Q: What does optB88-vdW give for a neutral vacancy on the Al sublattice (VAl) (2-fold site) in tetragonal RhAl5 (I4/mcm) (48-atom supercell, Al-rich conditions) (remark: doubtful: it includes the strain energy of another functional's geometry)?
A: The defect formation enthalpy ΔH_f is 1.39 eV.

Task: estimate the r²SCAN result for Ni substituting for Co in hexagonal MnCoGe (P63/mmc) (1 in 12).
Answer: cell length a 4.066 Å, lattice parameter c 5.343 Å, mean distance between the dopant and its 11 nearest neighbours 2.617 Å and relative change in volume per atom 0.249 %

Task: estimate the PET-MAD-S 1.6 (machine-learned potential) result for a (100)-oriented surface of tetragonal CsMgBi (P4/nmm) (7.5 Å thick layer).
Answer: surface energy γ 0.37 J/m2

Q: What does LDA give for an Ag atom occupying a Cd lattice site (AgCd) (site 2 of 2) in monoclinic ordered CdIn0.5Al1.5O4 (Cm) (sublattice concentration 1/4)?
A: The total magnetic moment per cell is 1 μ_B and the maximum spin magnetic moment on a single atom is 0.320 μ_B.